Task: estimate the rev-vdW-DF2 result for Al(C2H5)2I on Al-terminated θ-CuAl2(001) (remark: this method missed its lab check on binding energies).
Answer: harmonic Gibbs free energy of adsorption at 10 Pa and 200 °C -0.20 eV, harmonic Gibbs free energy of adsorption at 10 Pa and 300 °C 0.08 eV and harmonic Gibbs free energy of adsorption at 10 Pa and 400 °C 0.35 eV

Task: estimate the r2SCAN+rVV10//rev-vdW-DF2 result for CH3C(CH2)NH2_ads on cobalt (0001) (remark: the same calculation in rev-vdW-DF2 missed its lab check on binding energies).
Answer: harmonic Gibbs free energy of adsorption at 10 Pa and 200 °C -0.24 eV, harmonic Gibbs free energy of adsorption at 10 Pa and 300 °C 0.05 eV and harmonic Gibbs free energy of adsorption at 10 Pa and 400 °C 0.34 eV

Task: estimate the RPBE//rev-vdW-DF2 result for CH3NCCH2 adsorbed on Sc/Si-terminated ScSi(010) (axes c < a < b) (remark: the same calculation in rev-vdW-DF2 missed its lab check on binding energies).
Answer: harmonic Gibbs free energy of adsorption at 10 Pa and 200 °C -0.22 eV, harmonic Gibbs free energy of adsorption at 10 Pa and 300 °C 0.06 eV and harmonic Gibbs free energy of adsorption at 10 Pa and 400 °C 0.35 eV

Task: estimate the optB88-vdW//rev-vdW-DF2 result for HCHO adsorbed on Rh(111) (remark: the same calculation in rev-vdW-DF2 missed its lab check on binding energies).
Answer: harmonic Gibbs free energy of adsorption at 10 Pa and 200 °C 0.19 eV, harmonic Gibbs free energy of adsorption at 10 Pa and 300 °C 0.45 eV and harmonic Gibbs free energy of adsorption at 10 Pa and 400 °C 0.71 eV